Computed values

compound	system	theory	remark	areal density of N-N bonds [per nm²]	shortest length of N-N bonds [Å]	mean length of N-N bonds [Å]
hexagonal wurtzite GaN(0001) slab between the O-terminated (101) surfaces of two IrO2 electrodes shorted together	8 cation planes thick, rutile IrO2 strained to fit the film, single domain, at the interface that the polarization points away from	r²SCAN+rVV10	not checked against measurements; the electrode is strained by up to 5.6%; an interface reacted	1.4	1.29	1.29
a shorted capacitor of wurtzite Al0.67Sc0.33N (0001) between Pt(111) electrodes	8 cation planes thick, ordered alloy with zigzag chains of the rarer cation, fcc Pt strained to fit the film, single domain, with 1 N added for each outermost cation at its top interface, polarized toward the top interface, at the interface that the polarization points toward	r²SCAN+rVV10	not checked against measurements	3.6	1.25	1.25
hexagonal wurtzite AlN(0001) slab between the O-terminated (101) surfaces of two RuO2 electrodes shorted together	8 cation planes thick, rutile RuO2 strained to fit the film, single domain, at the interface that the polarization points away from	r²SCAN+rVV10	not checked against measurements; an electrode reconstructed; an interface reacted	2.0	1.18	1.18